First-principles data

- amorphous form of InGaZnO<sub>4</sub>, In atom (bonded to 5 O; 2.74 Å from the defect) at an O vacancy holding one H (charge -1; as H on metal; the missing O was bonded to 1 Ga and 3 Zn; nearest metals Zn at 1.6 Å, Zn at 1.8 Å, Ga at 1.9 Å, Zn at 2.0 Å and In at 3.4 Å): HSE06 on r²SCAN geometries (remark: such values missed their lab check, which had only other elements; a learned potential made the glass; metals trap two of the electrons, and in HSE06 such forms are almost never as stable as charge +1) ¹¹⁵In NQCC (C_Q) 233 MHz